Simulation summary

With r2SCAN, we obtain for 6-MnP4(001) surface (P-terminated, with P and Mn beneath) a calculated band gap energy at the crystal face of 0.00 eV.
Calculations on hexagonal K5AuP2 [P63/mmc] with r2SCAN+rVV10 with HSE06 band edges yield a p-type Fermi-level pinning energy relative to the valence band maximum of 0.21 eV.
Calculations on the (001) surface of TiRu7O16 [Immm] (ending in Ru2O4 over Ru2O4 and Ru2O4) with r2SCAN yield a vacuum work function of 4.43 eV.
With HSE06, we obtain for the (010) face of gasparite-(La) (LaAsO4) (terminated by half a plane of O, with O beneath, from the bulk band edges) an electron affinity χ of 2.04 eV.